Simulation summary

## adsorbate-free Pd(111), surface Pd atom (bonded to 9 Pd, and to N of the adsorbate; 0.2 Å above the adsorbate-free surface's top heavy atom) beside reacted NF3 (split into F2N (on Pd) and F (on Pd)), θ = 0.95 nm⁻²
RPBE ΔSCF on r2SCAN+rVV10 geometries results
remark: its lab check passed, but had no case like this; other products may be lower
core-level Pd 3d5/2 binding energy (from the Fermi level, calibrated to one measured line): 336.10 eV
core-level Pd 3d5/2 binding-energy shift (relative to the substrate's own line): 1.01 eV